Simulation summary

Co₃MoSi₄ (#146), neutral antisite Mo on the Si sublattice (next to 6 Co, 1 Mo and 6 Si), 32-site supercell by GGA-PBEsol => D(E) averaged from about 0.4 eV below to about 0.4 eV above EF 0.771 states/eV per atom